DFT results

LDA run on TlYGeCl6 [#149] finished: c13 = 16.93 GPa, c33 = 21.98 GPa, c44 = 8.24 GPa, VRH Poisson's ratio = 0.385, isotropic aggregate V_P = 2.878 km/s, transverse elastic wave velocity in the polycrystal = 1.242 km/s